[LDA] InGaAl2O6 (space group R3): electron band mass = 0.28 mₑ
[PBEsol] Ge₂ZrTiO₆ (space group No. 123): cell volume per atom = 12.6 A^3/atom